Simulation summary

α-MoB2 in P6/mmm, (11-20) surface, 6.0 Å film; r²SCAN; mean distance to the nearest neighbour: 1.930 Å; distance between the film's outermost nuclei: 4.635 Å; shortest distance between two atoms: 1.681 Å
Ni, substitutional In impurity (In_Ni), 12.5% In; WC; density of states within about 0.4 eV of the Fermi level: 1.282 states/eV per atom; spin polarisation near the Fermi level: -38.47 %; largest spin moment on one atom: 0.443 μB